Compound & Symmetry & System & Method & Remark & Result \\
\hline
HfN$_4$Ti$_4$Zr$_3$ & Pm & neutral $\mathrm{Zr_{i}}$ defect, 24-atom cell, from the pure elements & hybrid DFT (HSE06) & doubtful: it includes the strain energy of another functional's geometry & defect formation enthalpy ΔH$_f$ 4.91 eV \\
InRu$_3$Sc$_2$ (100) & Cmmm & 6.6 Å film & MS-B86bl & - & DOS near E$_F$ (about ±0.2 eV) 1.036 states/eV per atom \\
AlIrRhZn & F$\bar{4}$3m & - & PET-OMAD-S (machine-learned potential) & - & K$_0$ 209 GPa \\
Mg4ZnCdO6 & C2 & - & MACE-MPA-0 (machine-learned potential) & - & E$_f$ -2.28 eV/atom \\
Li$_2$SSe$_3$Ta$_2$ & P3m1 & $\mathrm{Cl_{Se}}$ defect (site 3 of 3), 1 in 12 & DFT (r2SCAN) & - & energy of substitution 1.39 eV \\
N$_5$TaTi$_2$W$_2$ & P3m1 & neutral $\mathrm{W_{Ti}}$ defect (site 2 of 2), 40-atom cell, from the pure elements & DFT-PBEsol & - & defect formation enthalpy ΔH$_f$ 1.66 eV \\
CaAuZn3 & I4mm & (100) surface, 4.1 Å film & DFT (r2SCAN) & - & surface formation energy 0.95 J/m^2 \\
ZrTiO4 & P4/nbm & - & PET-OMAD-S (machine-learned potential) & - & volume 10.4 Å3/atom \\